Computed values

Ba<sub>5</sub>Bi<sub>2</sub>OSe in P4/mmm, #123, in the unit cell of Ba<sub>5</sub>Bi<sub>2</sub>OTe / r2SCAN (remark: without LO-TO splitting) / highest Γ-point phonon frequency: 196 cm⁻¹
Lu<sub>2</sub>CuO<sub>4</sub> (lutetium copper oxide) in Cmce, #64 / r2SCAN / near-Fermi-level density of states (DOS, window half-width ≈ 0.4 eV): 0.151 states/eV per atom